Simulation summary

formula	space group	method	C33 [GPa]	C44 [GPa]	Hill-averaged Poisson ratio	longitudinal sound speed in the polycrystalline material [km/s]	isotropic aggregate VS [km/s]	Debye temperature derived from elastic moduli [K]
CaTi2In4	I4/mmm	HSE	130.2	41.61	0.263	4.543	2.577	303.8
K2TeO2F4	I4/m	HSE	35.33	8.29	0.295	2.895	1.562	198.6